Formula	Theory	Remark	Result
single Cu adatom on Ru(0001) with Al in a quarter of its top layer	PBEsol	the added element's arrangement is assumed	minimum adatom–Ru distance in the ground-state adsorption geometry 2.51 Å; height above the topmost atom of the clean surface at the most stable adsorption site 1.78 Å; Bader charge q in the most favorable site 0.03 e; abs(μ_spin) on the adatom (Hirshfeld, lowest site) 0.00 μ_B
single Pt adatom on a pseudomorphic two-layer Ru film on Pt(111)	r2SCAN+rVV10	the added element's arrangement is assumed	minimum adatom–Ru distance in the ground-state adsorption geometry 2.51 Å; height above the topmost atom of the clean surface at the most stable adsorption site 1.78 Å; Bader charge q in the most favorable site -0.46 e; abs(μ_spin) on the adatom (Hirshfeld, lowest site) 0.00 μ_B; hcp-site energy referenced to the fcc site -0.470 eV